Computed values

Within r²SCAN, AlScO3 in R3c is found to have an elastic constant C13 of 98.48 GPa, an elastic constant C33 of 264.0 GPa, an elastic constant C44 of 109.2 GPa, a Poisson's ratio (Hill average) of 0.263, a longitudinal speed of sound in a polycrystal of 9.152 km/s and a transverse speed of sound in a polycrystal of 5.189 km/s. Measurements on AlScO3 (perovskite, Pnma) find a longitudinal speed of sound of 10.08 km/s (isotropic aggregate) and a transverse speed of sound of 5.72 km/s (isotropic aggregate).
NbMoN2 in P-3m1 was studied in GGA-PBEsol, where its elastic constant C13 equals 206.0 GPa, its elastic constant C33 equals 818.0 GPa and its elastic constant C44 equals 284.4 GPa.
Within PBEsol+D3(BJ), ordered W0.5Mo0.5Te2 in P-6m2 is found to have an elastic constant C13 of 25.93 GPa, an elastic constant C33 of 107.4 GPa, an elastic constant C44 of 47.72 GPa and a Poisson's ratio (Hill average) of 0.172.
ZnGeN2 in R-3m was studied in GGA-PBE, where its elastic constant C13 equals 82.85 GPa, its elastic constant C33 equals 407.2 GPa, its elastic constant C44 equals 71.74 GPa, its Poisson's ratio (Hill average) equals 0.260, its longitudinal speed of sound in a polycrystal equals 7.048 km/s and its transverse speed of sound in a polycrystal equals 4.011 km/s.
Within r²SCAN, NbPbAsO6 in P312 is found to have an elastic constant C13 of 66.19 GPa, an elastic constant C33 of 117.0 GPa, an elastic constant C44 of 43.07 GPa, a Poisson's ratio (Hill average) of 0.327, a longitudinal speed of sound in a polycrystal of 5.260 km/s and a transverse speed of sound in a polycrystal of 2.666 km/s.
Within PBE+D3(BJ), TiPbBr6 in R3 is found to have an elastic constant C13 of 6.12 GPa, an elastic constant C33 of 20.04 GPa, an elastic constant C44 of 7.12 GPa and a Poisson's ratio (Hill average) of 0.291.
Within GGA-PBE, Al2GaInO6 in R3 is found to have an elastic constant C13 of 100.9 GPa, an elastic constant C33 of 316.6 GPa, an elastic constant C44 of 75.23 GPa, a Poisson's ratio (Hill average) of 0.293, a longitudinal speed of sound in a polycrystal of 7.565 km/s and a transverse speed of sound in a polycrystal of 4.096 km/s.
Within AM05, Au3AgO2 in R-3m is found to have an elastic constant C13 of 71.23 GPa, an elastic constant C33 of 103.2 GPa, an elastic constant C44 of 2.22 GPa, a Poisson's ratio (Hill average) of 0.446, a longitudinal speed of sound in a polycrystal of 2.929 km/s and a transverse speed of sound in a polycrystal of 0.917 km/s.